Simulation summary

Calculations on ZrSi5N8 in Pm with DFT-PBE yield a minimum distance from N to its nearest neighbors of 1.693 Å and a d_max from N to its first coordination shell of 1.830 Å.
Calculations on Si5GeN8 in Cc with DFT-r2SCAN yield a minimum distance from N to its nearest neighbors of 1.715 Å and a d_max from N to its first coordination shell of 1.841 Å.
Calculations on In2ScYN4 in Cm with DFT-r2SCAN yield a minimum distance from N to its nearest neighbors of 2.232 Å and a d_max from N to its first coordination shell of 2.403 Å.
With DFT-PBEsol, we obtain for Ge3Si3N8 in Pm a minimum distance from N to its nearest neighbors of 1.737 Å and a d_max from N to its first coordination shell of 1.853 Å.
With DFT-r2SCAN, we obtain for Ti6HfN7 in C2/m a minimum distance from N to its nearest neighbors of 2.072 Å and a d_max from N to its first coordination shell of 2.212 Å.
Calculations on Ti8Al4CN3 in P2/m with DFT-PBE yield a minimum distance from N to its nearest neighbors of 2.086 Å and a d_max from N to its first coordination shell of 2.092 Å.